{"formula": "Ta5N6", "sg": "P63/mcm", "case": "interstitial O, under 1 bar each of H2O and H2, if no compound forms", "xc": "PBEsol on rescaled r2SCAN geometries", "remark": "not checked against measurements; the real crystal is probably full of vacancies, unlike this ideal one", "common logarithm of the equilibrium O-to-host atom ratio in solid solution at 100 °C": -48.2, "common logarithm of the equilibrium O-to-host atom ratio in solid solution at 400 °C": -27.9, "common logarithm of the equilibrium O-to-host atom ratio in solid solution at 800 °C": -18.3}